First-principles data

Gd2V2O7 (C2)
functional: r2SCAN+U
V local moment: 0.77 μ_B

Co2Pd (I4/mmm)
functional: r2SCAN
Co local moment: 2.15 μ_B
Pd local moment: 0.21 μ_B

KIrIO$_6$ (P312, No. 149)
functional: r2SCAN
Ir local moment: 0.44 μ_B

C$_2$H$_8$CuMoN$_2$O$_4$ (P2$_1$/c, No. 14)
functional: r2SCAN+rVV10
Cu local moment: 0.65 μ_B

LaNi$_{12}$ (I4/mmm, No. 139)
functional: r2SCAN
La local moment: -0.12 μ_B

PuSbOSe$_2$ (P4/nmm, No. 129)
functional: r2SCAN+rVV10
Pu local moment: 4.25 μ_B
Sb local moment: 0.03 μ_B
O local moment: -0.05 μ_B

ScTiNi$_{14}$ (P4/mmm, No. 123)
functional: r2SCAN
Sc local moment: -0.09 μ_B
Ti local moment: -0.19 μ_B

ScTi$_2$In (Ama2, No. 40)
functional: r2SCAN
Sc local moment: 0.37 μ_B
In local moment: -0.08 μ_B

RbPbNpCl$_6$ (P$\bar{3}$1c, No. 163)
functional: r2SCAN+rVV10
Np local moment: 3.69 μ_B

MnSeF (P3m1)
functional: r2SCAN+rVV10
Mn local moment: 3.83 μ_B
Se local moment: -0.28 μ_B
F local moment: 0.08 μ_B

CuCoF$_4$ (Cmmm, No. 65)
functional: r2SCAN+U
Cu local moment: -0.77 μ_B
Co local moment: 2.60 μ_B

Na$_2$N$_2$F (R$\bar{3}$m, No. 166)
functional: r2SCAN
N local moment: 0.05 μ_B

La$_3$Ni$_2$Pt$_7$ (R$\bar{3}$m, No. 166)
functional: r2SCAN
Ni local moment: 0.59 μ_B

In2VCl5 (Imm2)
functional: r2SCAN+U+rVV10
V local moment: 1.65 μ_B

CoAlAm$_3$S$_7$ (P6$_3$, No. 173)
functional: r2SCAN
Co local moment: 0.49 μ_B
Am local moment: 6.00 μ_B

Cs$_3$Y$_3$PuS$_8$ (R$\bar{3}$m, No. 166)
functional: r2SCAN+rVV10
Pu local moment: 4.00 μ_B

Na$_2$AgCaF$_6$ (P1, No. 1)
functional: r2SCAN
Ag local moment: 0.59 μ_B

TiNbFe$_2$ (P4/mmm, No. 123)
functional: r2SCAN
Ti local moment: -0.80 μ_B
Nb local moment: -0.54 μ_B
Fe local moment: 1.77 μ_B

NpV$_2$O$_6$ (C2/m, No. 12)
functional: r2SCAN+U
Np local moment: 2.62 μ_B
V local moment: 0.84 μ_B

VNi$_3$Pd$_2$ (Cmmm, No. 65)
functional: r2SCAN
V local moment: 0.30 μ_B

V6CrGa (Pm-3)
functional: r2SCAN
V local moment: -0.23 μ_B
Cr local moment: 1.83 μ_B

LiAc3Fe2O9 (P-3m1)
functional: r2SCAN+U
Fe local moment: 3.38 μ_B

CsCoRu$_2$O$_8$ (R$\bar{3}$, No. 148)
functional: r2SCAN+U
Co local moment: 2.49 μ_B
Ru local moment: -0.55 μ_B

MnFe$_4$Ga (P$\bar{1}$, No. 2)
functional: r2SCAN
Mn local moment: 3.43 μ_B
Ga local moment: -0.12 μ_B